Calculated properties

We ran r2SCAN+D3(BJ) on trigonal NbWS2Se2 (space group P-3m1, No. 164) and found that its average DOS within approximately ±0.4 eV of the Fermi level is 0.364 states/eV per atom, its isotropic shear modulus μ (Hill approximation) is 34.21 GPa, its Young's modulus E in the Hill approximation is 85.30 GPa, its single-crystal elastic constant C11 is 198.3 GPa, its single-crystal elastic constant C12 is 56.91 GPa and its single-crystal elastic constant C13 is 8.29 GPa. When hexagonal NaScTe2 (space group P63/mmc, No. 194) is calculated with GGA-PBEsol, the theoretical density is 4.714 g/cm^3, the average nearest-neighbor distance is 2.991 Å, the length of lattice vector a is 4.161 Å, the lattice constant c is 15.18 Å and the average Na-site bond length (6 nearest neighbors) is 3.222 Å. When rhombohedral CdInAsS (space group R3m, No. 160) is calculated with SOGGA, the volume per atom is 26.3 Å³/atom. We ran DFT-LDA on 1T-VS2 (-1.5% biaxial strain in the (10-10) plane, other dimensions held) and found that its average DOS within approximately ±0.2 eV of the Fermi level is 0.700 states/eV per atom and its average electron speed at the Fermi level is 3.314 10⁵ m/s. We ran rVV10 on monoclinic C13H9BrN2O2S (space group P21/c, No. 14) (remark: doubtful) and found that its directional harmonic mean hole mass ⟨1/m_h*⟩⁻¹ is 5.831 mₑ. When monoclinic Cu2HgGeSeTe3 (space group Cm, No. 8) (-2.4% biaxial strain in the (001) plane) is calculated with r²SCAN, the average DOS within approximately ±0.2 eV of the Fermi level is 0.054 states/eV per atom, the energy relative to the unstrained structure is 6.461 meV per atom and the average in-plane stress (σ_xx + σ_yy)/2 (tensile > 0) is -1.581 GPa. We ran PET-MAD-S 1.6 (machine-learned potential) on cubic Ti6AgAu (space group Pm-3, No. 200) and found that its volume per atom is 16.7 Å³/atom. When tetragonal Li2BaSiO4 (space group I-42m, No. 121) (-1% biaxial strain in the (100) plane) is calculated with evGW@r2SCAN, the computed electronic band gap is 7.86 eV.